Computed values

* Li3Np2TiS6 (No. 12): DFT-r2SCAN valence-band separation Ev1 − Ev2 within the VBM spin channel 0.00 eV
* InCm2SbO7 (No. 74): DFT-HSE06 theoretical bandgap 3.29 eV
* AcOsSi2 (No. 11): DFT-r2SCAN formation energy -0.67 eV per atom
* MgSnN2 (No. 122): DFT-r2SCAN ∂Eg/∂p 30.6 meV/GPa, theoretical volumetric deformation potential of the energy gap -4.09 eV, theoretical slope of the minimum direct gap vs. ln(V/V0) -4.09 eV, hydrostatic bulk modulus 134 GPa
* LiRa4Bi3O12 (No. 229): DFT-r2SCAN volume per atom 16.0 Å3/atom
* ScTi2Cu6 (No. 166): DFT-r2SCAN (remark: metallic, and in good metals electrons carry most of the heat) bulk/shear modulus ratio 2.65, longitudinal elastic wave velocity (vl) 5.20 km/s, transverse elastic wave velocity vt 2.60 km/s, mean sound velocity vm 2.92 km/s, T_Debye 363 K, lower limit of lattice thermal conductivity 1.0 W/m·K
* ordered Mg0.25Cd0.75Te (No. 38): r²SCAN+rVV10 electron density-of-states effective mass 0.12 m0, effective density of states at the conduction band edge at 300 K 1.1e+18 per cm³, ΔE to next CB 0.70 eV, hole mass 0.67 m0, hole DOS effective mass 1.5 m0, valence-band effective DOS at 300 K 4.4e+19 per cm³
* Ba2MnTaO6 (Pnma): r²SCAN+U formation energy -3.07 eV per atom
* ordered ScMg0.5Zn0.5Rh2 (No. 166): DFT-r2SCAN avg. Bader charge (Sc) 1.58 e, avg. Bader charge (Mg) 1.58 e, avg. Bader charge (Rh) -1.25 e, avg. Bader charge (Zn) 0.26 e
* ordered Sr0.5Ca0.5AgSb (No. 164): r²SCAN+rVV10 volume per atom 26.6 Å3/atom
* K3Pb2Cl8 (No. 2): DFT-HSE06 theoretical bandgap 0.85 eV
* Ca2IrCu (No. 123): DFT-r2SCAN spectral width of the hyperbolic regime 0.00 eV, average interband ε₂ between 800 and 2500 nm 37